Simulation summary

Task: estimate the B1WC result for molybdenum dinitride (space group P-6m2, hexagonal) (-3% biaxial strain in the (0001) plane).
Answer: energy relative to the unstrained cell 40.45 meV/atom and mean in-plane stress, positive in tension -24.04 GPa

Task: estimate the r²SCAN-L result for monocalcium aluminate (space group P2_1/m, monoclinic) (+1.2% uniaxial strain along [100]).
Answer: energy relative to the unstrained cell 1.576 meV/atom and uniaxial stress, positive in tension 4.638 GPa

Task: estimate the vdW-DF-cx result for Ge2Si (space group I-4m2, tetragonal) (+1.5% shear strain between [001] and [110]).
Answer: energy relative to the unstrained cell 0.968 meV/atom and shear stress 0.933 GPa

Q: What does r²SCAN give for ordered GeS0.5Te0.5 (space group Cm, monoclinic) (+1% biaxial strain in the (001) plane, other dimensions held) (remark: doubtful: it relaxed to a cell whose proportions differ from the given one's by over 8%)?
A: The energy relative to the unstrained cell is 1.145 meV/atom and the mean in-plane stress, positive in tension is 0.716 GPa.

Q: What does LDA give for SrAgO2 (space group C2/m, monoclinic) (+1.2% uniaxial strain along [001])?
A: The energy relative to the unstrained cell is 0.510 meV/atom and the uniaxial stress, positive in tension is 1.068 GPa.

Task: estimate the PET-OMAD-S (machine-learned potential) result for beta-bismuth tetratitanate (-1% uniaxial strain along [010]).
Answer: energy relative to the unstrained cell 0.926 meV/atom and uniaxial stress, positive in tension -2.383 GPa

Task: estimate the PET-OMat-S (machine-learned potential) result for ordered AlP0.6As0.4 (space group R3m, rhombohedral) (-2.4% biaxial strain in the (0001) plane).
Answer: energy relative to the unstrained cell 14.06 meV/atom and mean in-plane stress, positive in tension -4.405 GPa

Q: What does PET-OMat-S (machine-learned potential) give for Ru2AlSi (space group Fm-3m) (+1% uniaxial strain along [110])?
A: The energy relative to the unstrained cell is 1.082 meV/atom and the uniaxial stress, positive in tension is 2.680 GPa.